First-principles data

Crystal	Space group	Theory	Result	observed
CH3OSCl	P21/c, monoclinic	r2SCAN+D4	density 1.74 g/cm³; decomposition energy (negative if stable) 262 meV/atom	-
Gd2ZnS4	Pc	DFT (PBE)	density 5.42 g/cm³; decomposition energy (negative if stable) 56 meV/atom; cohesive energy (E_coh) 4.64 eV atom⁻¹	-
NbTc2Al	Fm-3m	r2SCAN meta-GGA	density 8.73 g/cm³; cohesive energy (E_coh) 6.05 eV atom⁻¹; electronic density of states at the Fermi level N(E_F) 0.895 per eV per atom	-
BaSn3	I4/mmm, tetragonal	r2SCAN meta-GGA	density 6.43 g/cm³; decomposition energy (negative if stable) 46 meV/atom; cohesive energy (E_coh) 3.43 eV atom⁻¹; electronic density of states at the Fermi level N(E_F) 0.42 per eV per atom	-
KAgBeF5	C2/c, monoclinic	r2SCAN meta-GGA	density 3.64 g/cm³; decomposition energy (negative if stable) 27 meV/atom; cohesive energy (E_coh) 4.07 eV atom⁻¹	-
HgVCl3	P63/mmc, hexagonal	r2SCAN+U	density 4.46 g/cm³	-
tetraphosphorus nonaoxide (P4O9)	Cc, monoclinic	r2SCAN+D4	density 2.55 g/cm³; decomposition energy (negative if stable) 65 meV/atom	-
Cs3Mo2F9	P63/mmc, hexagonal	r2SCAN+U	density 4.36 g/cm³; decomposition energy (negative if stable) 42 meV/atom	-
Na2AlCrO4	P2/m, monoclinic	r2SCAN+U	density 4.01 g/cm³; decomposition energy (negative if stable) 18 meV/atom	-
RbTiO2F	Pmm2, orthorhombic	r2SCAN meta-GGA	density 3.86 g/cm³; decomposition energy (negative if stable) 92 meV/atom; cohesive energy (E_coh) 5.47 eV atom⁻¹	-
AlSI	Pca21, orthorhombic	r2SCAN meta-GGA	density 3.16 g/cm³; decomposition energy (negative if stable) -27 meV/atom; cohesive energy (E_coh) 3.66 eV atom⁻¹	-
iron oxyfluoride (FeOF)	Pca21, orthorhombic	r2SCAN+rVV10	density 4.72 g/cm³; decomposition energy (negative if stable) -8 meV/atom; cohesive energy (E_coh) 5.03 eV atom⁻¹	FeOF (rutile, P42/mnm): density 4.55 g/cm³ (single crystal, X-ray density, X-ray cell)